DFT results

- 4H-SiC(000-1), with one H on each top C atom, after adsorbing 6.1 HF per nm², removal of one surface atom as CF4(g), 0.98 nm² cell: rev-vdW-DF2//r2SCAN+rVV10 (remark: not checked against measurements; a rebuilt layer, which a real surface needn't reach; an upper bound; on the hexagonally stacked one of this polytype's two terraces) removal energy at the easiest site found, with any ligands taken from the surface 9.60 eV
- restructured, hydroxylated tetragonal-phase SrTiO₃(001) slab, SrO-terminated, with OH bridging pairs of Sr and lattice OH, with 5.0 HCl per square nanometre adsorbed, removal of one surface atom as SrCl2(g), 1.21 nm² cell: HSE06//r2SCAN+rVV10 (remark: not checked against measurements; a rebuilt layer, which a real surface needn't reach; an upper bound) removal energy at the easiest site found, with any ligands taken from the surface 3.35 eV
- Si(110) with top-site H termination (one H per top Si atom) and 7.2 I per nm² substituted for H, removal of one surface atom as SiI4(g), 1.25 nm² cell: RPBE//r2SCAN+rVV10 (remark: not checked against measurements; a rebuilt layer, which a real surface needn't reach; an upper bound) removal energy at the easiest site found, with any ligands taken from the surface 2.27 eV
- initially bare ZrN(100), after adsorbing 14.3 O per nm², removal of one surface atom as ZrO2(g), 0.84 nm² cell: rev-vdW-DF2//r2SCAN+rVV10 (remark: not checked against measurements; a rebuilt layer, which a real surface needn't reach; an upper bound; the slab may be too thin) removal energy at the easiest site found, with any ligands taken from the surface 8.27 eV
- O adsorbed on clean Rh(111), coverage 1.3 nm⁻², removal of one surface atom as Rh(g), 0.75 nm² cell: r2SCAN+rVV10 (remark: not checked against measurements; an upper bound; its electronic state is in doubt; r2SCAN+rVV10's magnetism here may be an artefact) removal energy at the easiest site found, with any ligands taken from the surface 7.33 eV
- initially bare NbN(100) with 10.3 × 10¹⁴ N cm⁻² replaced by O, removal of one surface atom as Nb(g), 0.78 nm² cell: RPBE//r2SCAN+rVV10 (remark: not checked against measurements; a rebuilt layer, which a real surface needn't reach; an upper bound) removal energy at the easiest site found, with any ligands taken from the surface 7.00 eV
- F-modified monoclinic HfO₂(001) carrying 7.6 bridging F per nm², after each of 0.9 O per nm² was replaced by 2 F, removal of one surface atom as HfF4(g), 1.05 nm² cell: HSE06//r2SCAN+rVV10 (remark: not checked against measurements; a rebuilt layer, which a real surface needn't reach; an upper bound; the starting surface has a lower form) removal energy at the easiest site found, with any ligands taken from the surface 4.10 eV
- diamond(111), with one H on each top C atom, after replacing 9.1 H per nm² by Cl, removal of one surface atom as CCl4(g), 0.88 nm² cell: rev-vdW-DF2//r2SCAN+rVV10 (remark: not checked against measurements; an upper bound; its electronic state is in doubt) removal energy at the easiest site found, with any ligands taken from the surface 6.64 eV
- AlN(0001) surface precovered with 3/4 ML NH₂ and 1/4 ML NH₃ atop Al, with 8.0 HCl per nm² then adsorbed, removal of one surface atom as NH3(g), 1.00 nm² cell: RPBE//r2SCAN+rVV10 (remark: not checked against measurements; an upper bound; the polar slab has an unscreened field) removal energy at the easiest site found, with any ligands taken from the surface 1.21 eV
- initially bare W(100), after adsorbing 10.0 F per nm², removal of one surface atom as WF(g), 0.80 nm² cell: r2SCAN+rVV10 (remark: not checked against measurements; an upper bound; r2SCAN+rVV10's magnetism here may be an artefact) removal energy at the easiest site found, with any ligands taken from the surface 8.62 eV
- HF/α-Al₂O₃(11̄02) adsorption system (12.3 molecules nm⁻², initially clean surface), removal of one surface atom as H2O(g), 1.22 nm² cell: r2SCAN+rVV10 (remark: not checked against measurements; a rebuilt layer, which a real surface needn't reach; an upper bound) removal energy at the easiest site found, with any ligands taken from the surface 0.86 eV
- MgO(111) after fluorination, with 13.1 bridging F/nm², plus 8.7 HF/nm² adsorbed, removal of one surface atom as H2O(g), 0.92 nm² cell: RPBE//r2SCAN+rVV10 (remark: not checked against measurements; a rebuilt layer, which a real surface needn't reach; an upper bound) removal energy at the easiest site found, with any ligands taken from the surface 0.65 eV
- α-quartz SiO₂(0001) slab with 9.7 F per nm², in which 2.8 O per nm² had each been exchanged for 2 F, removal of one surface atom as SiF4(g), 1.44 nm² cell: RPBE//r2SCAN+rVV10 (remark: not checked against measurements; an upper bound) removal energy at the easiest site found, with any ligands taken from the surface 0.90 eV
- initially bare Nb(110), after adsorbing 4.3 H per nm², removal of one surface atom as Nb(g), 0.92 nm² cell: r2SCAN+rVV10 (remark: not checked against measurements; an upper bound) removal energy at the easiest site found, with any ligands taken from the surface 8.10 eV
- initially bare InP(110), after adsorbing 2.7 F per nm², removal of one surface atom as PF3(g), 1.47 nm² cell: HSE06//r2SCAN+rVV10 (remark: not checked against measurements; a rebuilt layer, which a real surface needn't reach; an upper bound) removal energy at the easiest site found, with any ligands taken from the surface 0.95 eV
- HCl/a-InGaZnO₄ (coverage 6.0 nm⁻², clean starting surface), removal of one surface atom as InCl3(g), 1.16 nm² cell: HSE06//r2SCAN+rVV10 (remark: not checked against measurements; a rebuilt layer, which a real surface needn't reach; an upper bound; one patch of a glass that a learned potential made) removal energy at the easiest site found, with any ligands taken from the surface 3.51 eV